| formula | space group | system | theory | result |
|---|---|---|---|---|
| Nb₂W intermetallic | Fmmm | (001) slab, film thickness 6.9 Å | GGA-PBEsol | density of states within about 0.2 eV of the Fermi level 0.976 states/eV per atom |
| Ta2PdS6 | C2/m | sheet, 1 layer | DFT-LDA | energy of formation -1.01 eV/atom |